Computed values

DFT-PBEsol gives orthorhombic Ca3SSe2 (No. 71) (remark: doubtful) an electron effective mass of 0.38 m0.
optPBE-vdW predicts that Ta3VN2 (P3m1) has a volume of 13.0 Å³/atom.
BEEF-vdW gives trigonal PtS2Se2Ti (No. 164) (under 1.5 GPa) a volume of 20.7 Å³/atom.
hybrid DFT (HSE06) gives trigonal Au2CaGa2Sr (No. 164) an E_f of -0.66 eV/atom.
DFT (r2SCAN) predicts that tetragonal Cl2FRb (No. 123) (+1% [100] uniaxial strain) has an E(ε) − E(0) of 0.208 meV/atom and an axial stress under uniaxial loading (tensile positive) of 0.247 GPa.
DFT (r2SCAN) predicts that tetragonal AgBrK2O (No. 123) has an electron effective mass of 0.35 m0.
DFT-PBEsol gives rhombohedral Ca2InPd3 (No. 166) a density of states N(E) averaged over approximately EF ± 0.2 eV of 0.430 states/eV per atom, a G_VRH of 37.29 GPa, an isotropic Young's modulus in the Voigt–Reuss–Hill (VRH) scheme of 98.58 GPa, an elastic stiffness c11 of 149.1 GPa, an elastic stiffness c12 of 51.18 GPa and an elastic stiffness c13 of 65.24 GPa.
Stillinger-Weber (force field) gives tetragonal SSeZn2 (No. 122) ((110) biaxial strain, ε = -0.5%) (remark: without LO-TO splitting) an ω_max(Γ) of 447 cm-1.
DFT (r2SCAN) predicts that monoclinic Bi3O2SbSe4 (No. 8) has an average high-frequency dielectric constant of 11.91 and a direction-averaged n(0) of 3.452.
HSE12s gives LaMo2Ga2C (P4/mmm) (on the lattice of LaMo2Si2C) a calculated band gap of 0.00 eV.
BEEF-vdW gives cubic AgAuNi2 (No. 225) (fixed Ni2AuSn cell) (remark: without LO-TO splitting) an ω_max(Γ) of 180 cm-1.
AM05 gives rhombohedral IrLa6O12 (No. 148) (+0.8% [0001] uniaxial strain) a maximum local spin moment of 1.523 μB.
DFT (r2SCAN) predicts that CaB2SiS6 (P1) has an electron effective mass of 0.49 m0.
DFT (LDA) predicts that hexagonal GeRuTa (No. 187) has an E_f of -0.38 eV/atom.
DFT (LDA) gives cubic GaPt2V (No. 225) (fixed VNi2Ga cell) a density of states N(E) averaged over approximately EF ± 0.2 eV of 1.039 states/eV per atom, a Fermi velocity averaged over the Fermi surface of 3.319 10⁵ m/s and a maximum local spin moment of 0.000 μB.
r2SCAN+rVV10 gives Zr2CoIr3In2 (C222) (+1% biaxial strain in the (010) plane) a calculated band gap of 0.00 eV.